Computed values

When Tl₂H₂S (No. 12) is calculated with r²SCAN+rVV10, the hole mass (at 5° from c) is 0.98 m_e, the hole mass (at 5° from the normal to the bc plane) is 3.7 m_e and the hole mass (along b) is 3.9 m_e. We ran r²SCAN+U on Cs2WBrF6 (C2/m) and found that its electron density of states mass is 13 m_e, its effective density of conduction states at 300 K is 1.1e+21 per cm³, its distance to the next conduction band of its spin is 0.01 eV, its distance to the conduction bottom of the other spin is 0.48 eV, its hole mass is 10 m_e and its hole density of states mass is 8.8 m_e. When K₃PaCl₇ (No. 8) is calculated with r²SCAN+rVV10 shifted to the HSE06 gap, the refractive index at 589 nm (at 8° from a) is 1.62, the refractive index at 589 nm (nearly perpendicular to the ab plane) is 1.64 and the refractive index at 589 nm (along b) is 1.65. We ran r²SCAN+rVV10 on C₁₃H₁₃AgN₂O₂S (No. 2) and found that its shear modulus is 7.3 GPa, its Young's modulus is 18.8 GPa, its Poisson ratio is 0.28, its density is 1.92 g/cm³, its hydrostatic bulk modulus is 12.8 GPa and its universal anisotropy index is 2.4. When LaNiCN (No. 129) is calculated with r²SCAN, the volume is 13 Å³ per atom. When Zr₃CoIr₂Al₃ (No. 189) is calculated with r²SCAN, the volume is 17 Å³ per atom. We ran r²SCAN on SrCa4Ga2 (P21/m) and found that its volume is 34 Å³ per atom. We ran r²SCAN on Ba₂BN₂H (No. 62) and found that its hole mass (along a) is 1.2 m_e, its hole mass (along b) is 1.7 m_e and its hole mass (along c) is 11 m_e.